First-principles data

At the ωB97M-V/SMD//B3LYP-D4 level, the third transition state in the aqueous cleavage of the Ge-O bond of Ge(GeH3)(OH)2-OGeH3 (a cluster model of germanium's native oxide) by HF (3 further explicit waters, etchant at 1 mol/L, associative path; at this point: H transfer) shows a Wiberg bond index of the Ge–O bond to the leaving group of 0.60, an IAO atomic charge at the Ge centre of 1.36 e and a leaving O atom charge (IAO) of -0.81 e.
At the ωB97M-V/SMD//B3LYP-D4 level, the second transition state in the aqueous cleavage of the Ge-O bond of Ge(OH)3-OSiH3 (a cluster model of SiGe's oxide) by H3PO4 (1 further explicit water, etchant at 1 mol/L, associative path; at this point: H transfer) shows a Wiberg bond index of the Ge–O bond to the leaving group of 0.45, an IAO atomic charge at the Ge centre of 1.73 e and a leaving O atom charge (IAO) of -0.90 e.
According to ωB97M-V/SMD//B3LYP-D4, the TS2 structure for aqueous-phase Ge–O scission of GeH(SiH3)2-OH (a molecular model of SiGe) by the HF2⁻ anion (3 further explicit waters, etchant at 1 mol/L, associative path; at this point: 2 H transfers) has a Wiberg bond index of the Ge–O bond to the leaving group of 0.45, an IAO atomic charge at the Ge centre of 0.49 e and a leaving O atom charge (IAO) of -0.81 e.